Within r2SCAN+SOC, VPd3Cu2 (P4/mmm) is found to have a N(E) within ~0.2 eV of EF of 0.759 states/eV per atom.

the SrZn₂In(11-20) surface (R3m, no. 160) (6.6 Å film) was studied in r2SCAN+SOC (remark: doubtful), where its N(E) within ~0.2 eV of EF equals 0.501 states/eV per atom.

The (100) surface of beta-MoGe2 (I4/mmm) (9.9 Å film) was studied in HSE06 hybrid DFT, where its N(E) within ~0.2 eV of EF equals 0.444 states/eV per atom.

Within r2SCAN meta-GGA, the Zr₂Ag₃(100) surface (P4/nmm, no. 129) (5.2 Å film) is found to have a N(E) within ~0.2 eV of EF of 0.870 states/eV per atom.

Within HISS+SOC, the Y₃Au₄Ga₂(001) surface (C2/m, no. 12) (7.7 Å film) is found to have a N(E) within ~0.2 eV of EF of 0.503 states/eV per atom.

the TiCo₆Si₆(10-11) surface (P6/mmm, no. 191) (3.6 Å film) was studied in DFT (PBEsol), where its N(E) within ~0.2 eV of EF equals 1.071 states/eV per atom, its spin polarisation near the Fermi level equals -24.45 % and its maximum local spin moment equals 0.487 Bohr magnetons.

Within WC, the (110) surface of Mo8Ru (I4/mmm) (13.2 Å film) (remark: doubtful) is found to have a N(E) within ~0.2 eV of EF of 1.075 states/eV per atom.

Within DFT (PBEsol), the (010) surface of PtAg3 (C2/m) (7.1 Å film) is found to have a N(E) within ~0.2 eV of EF of 0.304 states/eV per atom.

Within mTASK, the SrPd₅Bi₂(001) surface (Immm, no. 71) (5.7 Å film) is found to have a N(E) within ~0.2 eV of EF of 0.684 states/eV per atom.

the Au₂In(100) surface (Cmc2₁, no. 36) (6.6 Å film) was studied in HSE06 hybrid DFT (remark: doubtful: the cells may differ in a second way, such as a distortion that only some of them made, so their differences needn't come from the stated change), where its N(E) within ~0.2 eV of EF equals 0.318 states/eV per atom.

the TiTaAl(10-10) surface (P6₃/mmc, no. 194) (11.8 Å film) was studied in DFT (PBEsol), where its N(E) within ~0.2 eV of EF equals 0.755 states/eV per atom.

NbPd (P4/mmm, no. 123) was studied in DFT-LDA, where its N(E) within ~0.2 eV of EF equals 0.814 states/eV per atom and its avg. Fermi velocity vF equals 5.013 10⁵ m/s.

Within HSEsol, Sr2PdCuAs2 (P-6m2) is found to have a N(E) within ~0.2 eV of EF of 0.170 states/eV per atom.

the Sc₄Co₂Au(0001) surface (R-3m, no. 166) (7.1 Å film) was studied in WC, where its N(E) within ~0.2 eV of EF equals 0.885 states/eV per atom.

the Au₅Ag₂(001) surface (C2/c, no. 15) (14.9 Å film) was studied in HSE06 hybrid DFT, where its N(E) within ~0.2 eV of EF equals 0.218 states/eV per atom.

the Mo₂Co₃Si₄(010) surface (Imm2, no. 44) (11.6 Å film) was studied in optPBE-vdW, where its N(E) within ~0.2 eV of EF equals 0.414 states/eV per atom.

the LaPtAl(001) surface (Pnma, no. 62) (11.7 Å film) was studied in MS-PBEl, where its N(E) within ~0.2 eV of EF equals 0.724 states/eV per atom.

the SrLa₂(110) surface (I4/mmm, no. 139) (13.2 Å film) was studied in r2SCAN meta-GGA (remark: doubtful), where its N(E) within ~0.2 eV of EF equals 1.395 states/eV per atom.

Within DFT (PBEsol), the SrSc₄Ni₅(110) surface (P4/mmm, no. 123) (4.5 Å film) is found to have a N(E) within ~0.2 eV of EF of 0.786 states/eV per atom.

The (110) surface of Sc5NiAg4 (P4/mmm) (4.6 Å film) was studied in DFT-LDA, where its N(E) within ~0.2 eV of EF equals 1.061 states/eV per atom.

The (100) surface of PdPtGe (P4/nmm) (9.6 Å film) was studied in r2SCAN+SOC (remark: doubtful), where its N(E) within ~0.2 eV of EF equals 0.376 states/eV per atom.

A (110) surface slab of TiTaMnIr (about 9 Å thick, with Co for the outermost Ir) was studied in DFT-LDA, where its N(E) within ~0.2 eV of EF equals 0.778 states/eV per atom and its maximum local spin moment equals 0.000 Bohr magnetons.

The (110) surface of MgPt8 (I4/mmm) (17.6 Å film) was studied in HSE06 hybrid DFT, where its N(E) within ~0.2 eV of EF equals 0.706 states/eV per atom.

WRh2Cu (I4/mmm) was studied in WC, where its N(E) within ~0.2 eV of EF equals 0.453 states/eV per atom and its avg. Fermi velocity vF equals 5.511 10⁵ m/s.

Y₃NiSn₅ (P-62m, no. 189) was studied in HSE06 hybrid DFT, where its N(E) within ~0.2 eV of EF equals 0.448 states/eV per atom.

Within DFT (PBEsol), a (110) surface slab of CuGeP₂ (about 8 Å thick (on the ordered crystal's own axes), with As for the outermost P) is found to have a N(E) within ~0.2 eV of EF of 0.323 states/eV per atom.

the cubic YSn₃(111) surface (10.7 Å film) was studied in DFT-LDA (remark: doubtful), where its N(E) within ~0.2 eV of EF equals 0.660 states/eV per atom.

Within LDA+SOC, the TaCo₂Ni(0001) surface (R-3m, no. 166) (6.2 Å film) is found to have a N(E) within ~0.2 eV of EF of 1.144 states/eV per atom, a maximum local spin moment of 0.681 Bohr magnetons and a largest magnitude of the atomic orbital moment μL of 0.028 Bohr magnetons.

Within WC, the HfTe₂Cl₂(110) surface (C2/m, no. 12) (10.7 Å film) (remark: doubtful) is found to have a N(E) within ~0.2 eV of EF of 0.305 states/eV per atom.

the La₂RhSe(11-20) surface (R-3m, no. 166) (4.1 Å film) was studied in r2SCAN meta-GGA (remark: doubtful: the average over energy may be far from the value at the Fermi level itself, and can even change the other way), where its N(E) within ~0.2 eV of EF equals 0.712 states/eV per atom.

Within vdW-DF-cx, a two-dimensional structure of IrNi₃Se₈ (P-3m1, no. 164) (2 layers) is found to have a N(E) within ~0.2 eV of EF of 0.411 states/eV per atom.

the TiNb₂Ga₄(101) surface (I4/mmm, no. 139) (8.4 Å film) was studied in r2SCAN meta-GGA, where its N(E) within ~0.2 eV of EF equals 0.583 states/eV per atom.